Computed values

Within ωB97M-V/SMD//B3LYP-D4 with no outer waters, the aqueous [SiO(H2SiO4)(OH)2]²⁻ ion (tetrahedral, singlet, ligand bound by 1 O, protonated at O ×2; ligand, in any protonation state: silicate) is found to have a Wiberg bond order from Si to the ligand's O of 0.65, a Wiberg bond order from Si to oxo of 1.10, a lowest Wiberg bond order from Si to hydroxide of 0.65 and a highest Wiberg bond order from Si to hydroxide of 0.69.